crystal, symmetry, theory, result
La2IrGe3, "Pmm2, No. 25", r²SCAN, nearest neighbours (Ir–Ge) 2.44 Å; nearest neighbours (Ge–Ge) 2.51 Å; nearest neighbours (La–Ir) 3.12 Å; nearest neighbours (La–Ge) 3.20 Å
Na2AgBi, "Cmcm, No. 63", r2SCAN+rVV10 shifted to the HSE06 gap, theoretical onset above band gap 0.32 eV; onset of direct absorption at 10 per μm 1.44 eV; direct absorption at 589 nm 49 per μm; efficiency of an ideal solar cell 0.5 μm thick by direct absorption 21.4 %
CoRhPt6, "P4/mmm, No. 123", r²SCAN, theoretical band gap with spin-orbit coupling 0.00 eV
AuTaTe5, "Cmcm, No. 63", r2SCAN+rVV10, states at the Fermi level per eV per atom of its element (Au 5d) 0.11; states at the Fermi level per eV per atom of its element (Ta 5d) 0.18; states at the Fermi level per eV per atom of its element (Te 5s) 0.009; states at the Fermi level per eV per atom of its element (Te 5p) 0.32
Co2TiIn, "P4/mmm, No. 123", r²SCAN, largest spin moment within a sphere 1.30 μB
CaPt5As, "P4/mmm, No. 123", r²SCAN, interband ε2 (3 eV) 15; interband ε2 (5 eV) 7.3
BeNiPdO4, "Imma, No. 74", r2SCAN+U, largest spin moment within a sphere 1.68 μB; best other order less best altermagnet -12 meV per magnetic atom
Ca2NiIr3Sn4, "P-4m2, No. 115", r²SCAN, "electrons per atom (filled shells, Ni 3d) 8.9; band centre from the Fermi level (filled shells, Ni 3d) -1.85 eV; electrons per atom (filled shells, Ir 5d) 8.3; band centre from the Fermi level (filled shells, Ir 5d) -2.63 eV; electrons per atom (filled shells, Sn 5s) 1.4; band centre from the Fermi level (filled shells, Sn 5s) -8.08 eV"
Ba3Cu2Zn2As4, "P-3m1, No. 164", r2SCAN+rVV10, energy of formation -0.86 eV per atom
CsCuScF6, "Imma, No. 74", r2SCAN shifted to the HSE06 gap, refractive index at long wavelengths 1.46; electronic permittivity 2.13; refractive index at 589 nm 1.47; birefringence at long wavelengths 0.057; birefringence at 589 nm 0.061; Abbe number 78
MnSn3S6, "P21/m, No. 11", r²SCAN, largest spin moment within a sphere 4.20 μB
Ba6Cu3N5, P42mc, r²SCAN, distance to the next valence band 0.20 eV
OsOBrCl, "Imm2, No. 44", r2SCAN+rVV10, mean Bader charge (Os) 1.61 e; mean Bader charge (O) -0.93 e; mean Bader charge (Br) -0.25 e; mean Bader charge (Cl) -0.43 e
Rb2Au3, Immm, r²SCAN, states at the Fermi level 0.19 per eV per atom
Co2Rh7, "P-31m, No. 162", r²SCAN, volume 13.3 Å³ per atom
LaHfSn, "P4/nmm, No. 129", r²SCAN, mean Bader basin volume (La) 27.0 Å³; mean Bader basin volume (Hf) 21.8 Å³; mean Bader basin volume (Sn) 37.6 Å³
NiPd14Sb, "Amm2, No. 38", r2SCAN+SOC, "orbital moments (spins along c, Ni) 0.064 μB; orbital moments (spins along b, Ni) 0.076 μB"
Ca2NiCu3Sn4, P-4m2, r²SCAN, mean Bader basin volume (Ca) 14.9 Å³; mean Bader basin volume (Ni) 17.7 Å³; mean Bader basin volume (Cu) 18.3 Å³; mean Bader basin volume (Sn) 26.3 Å³
Ba2In7Ga, "P-4m2, No. 115", r²SCAN, unscreened plasma energy of free electrons 3.90 eV; least unscreened plasma energy over polarisations 2.64 eV; lowest plasmon 10.63 eV; plasmonic quality −ε1/ε2 at 633 nm 0.03; sunlight absorbed by an opaque piece 37 %; daylight through a 10 nm film 17 %
TlV2S4, Imm2, r2SCAN shifted to the HSE06 gap, refractive index at long wavelengths 3.55; electronic permittivity 12.6; refractive index at 589 nm 3.33; birefringence at long wavelengths 0.615; birefringence at 589 nm 0.703; onset of direct absorption at 1 per μm 1.13 eV
CaScAgIn, F-43m, r²SCAN, states at the Fermi level per eV per atom of its element (Ca 3d) 0.36; states at the Fermi level per eV per atom of its element (Sc 3d) 1.00; states at the Fermi level per eV per atom of its element (Ag 4d) 0.067; states at the Fermi level per eV per atom of its element (In 5s) 0.013; states at the Fermi level per eV per atom of its element (In 5p) 0.58
RbSeO2F, P21/m, r²SCAN, "electrons per atom (filled shells, Rb 4p) 6.0; band centre from the valence band top (filled shells, Rb 4p) -8.17 eV; electrons per atom (filled shells, Se 4p) 2.1; band centre from the valence band top (filled shells, Se 4p) -4.32 eV; electrons per atom (filled shells, O 2p) 4.9; band centre from the valence band top (filled shells, O 2p) -1.85 eV"
Mg5Cu, "P4/mmm, No. 123", r²SCAN, interband ε2 (3 eV) 2.7; interband ε2 (5 eV) 1.0
Ag3SbS4, "Pmn21, No. 31", HSE, theoretical band gap 1.19 eV